First-principles data

fourth transition state in the aqueous cleavage of the Si-O bond of Si(OSiH3)F2-OSiH3 (a cluster model of SiO2) by NH2OH (by its O), 3 further explicit waters, etchant at 1 mol/L, associative path; at this point: Si-O breaks / ωB97M-V/SMD//B3LYP-D4 / Wiberg index of the scissile Si–O bond to the leaving group 0.12 / central Si atomic charge (IAO) 1.93 e / IAO charge on the leaving O -0.89 e
Zn atom dissolved interstitially in amorphous Al$_{3}$O$_{3}$N, q = +2, midgap Fermi level, mean over the most stable site in each supercell / DD-PBE0 on r2SCAN geometries (remark: not checked against measurements; a learned potential made the glass; the glass settled further in some cells) / insertion energy relative to an isolated Zn atom -0.59 eV